Crystal & Space group & System & Theory & Maximum PF/τ at room temperature [×10¹⁰ W/(m K² s)] & Maximum PF/τ at 600 K [×10¹⁰ W/(m K² s)] & Maximum PF/τ at 900 K [×10¹⁰ W/(m K² s)] \\
\hline
NaCdVO4 & Cmcm & electrons & r2SCAN + spin-orbit coupling & 14 & 23 & 22 \\
PdPrP & #194 & conduction electrons & hybrid DFT (HSE06) & 1.8 & 6.5 & 11 \\